{"compound": "orthorhombic Ga2Pd5Ca", "space_group": "Immm", "method": "r²SCAN", "formation energy [eV/atom]": -0.66}
{"compound": "orthorhombic InAu4Ti", "space_group": "Pmmm", "method": "r²SCAN", "Curie Weiss temperature [K]": 137}
{"compound": "MoRhCu", "space_group": "Imm2", "method": "r²SCAN", "field gradient Vzz (Mo) [×10²¹ V/m²]": 1.50, "field gradient's asymmetry (Mo)": 0.73, "quadrupole coupling size (Mo) [MHz]": 0.798, "highest NQR line (Mo) [MHz]": 0.221, "field gradient Vzz (Rh) [×10²¹ V/m²]": -5.25, "field gradient's asymmetry (Rh)": 0.12}
{"compound": "rhombohedral CuPt2La", "space_group": "R-3m", "method": "r²SCAN", "electrons per atom (filled shells, Cu 3d)": 9.7, "band centre from the Fermi level (filled shells, Cu 3d) [eV]": -2.51}